Calculated properties

vanadium(V) oxide arsenate (VAsO5) (#2) ((001) plane strained biaxially by +3%) was studied in PBE+D3(BJ) (remark: doubtful), where its harmonic mean of the directional hole effective masses equals 7.401 m₀.
Within GGA-PBEsol, Al3In4P3As4 (#160) is found to have a harmonic mean of the directional hole effective masses of 0.147 m₀.
Within GGA-PBEsol, orthorhombic zinc silicon nitride (-1.5% uniaxial deformation along [100]) (remark: doubtful) is found to have a harmonic mean of the directional hole effective masses of 1.227 m₀.
GaAl2InPAs3 (#6) (+1.5% biaxial strain parallel to (001), zero out-of-plane strain) was studied in MS2 (remark: doubtful), where its harmonic mean of the directional hole effective masses equals 0.215 m₀.